According to TPSS, a neutral missing Au atom in δ-AuSn (Au-rich case, periodic cell with 32 atoms) (remark: doubtful: it includes the strain energy of another functional's geometry) has a formation enthalpy of 0.36 eV.
According to revTPSS, a neutral Pt vacancy (site 2 of 3) in Sr4Pt3AuAs4 in Pmm2 (24-atom cell, from the pure elements) (remark: doubtful: it includes the strain energy of another functional's geometry) has a formation enthalpy of 0.76 eV.